First-principles data

formula	symmetry	case	theory	RPA adsorption energy of S [eV]
Ag2 B2 Lu1 Na1 Pt6(0001) surface	P6/mmm	sites: 1	RPA, on RPBE's structures	-1.01